Simulation summary

Co₂MnGe (Fm3̄m, cubic), at 5 GPa | optB88-vdW+SOC | net spin moment: 1.25 μB per atom [experimental value: Co2MnGe (L21, Fm-3m) at ambient pressure: saturation moment per atom 1.28 μB (spontaneous magnetisation at 4.2 or 5 K)]
ReWS₃Te (P3m1, trigonal) | optB88-vdW | cell volume per atom: 19.9 A^3/atom